Crystal	Space group	Method	Reflectivity at 450 nm [%]	Reflectivity at 550 nm [%]	Reflectivity at 633 nm [%]	Reflectivity at 650 nm [%]
hexagonal TiZn15	P-6m2	r2SCAN	73	72	73	73
monoclinic Y2Ni2Al	C2/c	r2SCAN	54	54	58	59
orthorhombic Hf4SiN2	Cmcm	r2SCAN	43	51	53	53
SrPtAl	P213	r2SCAN	45	50	44	44
tetragonal Cu3GeS4	I-42m	r2SCAN	19	24	19	18
hexagonal Sc3Pd2CuAl3	P-62m	r2SCAN	54	59	60	59
rhombohedral InHfTe2	R3m	r2SCAN+rVV10	35	34	44	46
Mg3ZrRh3	Cmmm	r2SCAN	48	51	54	55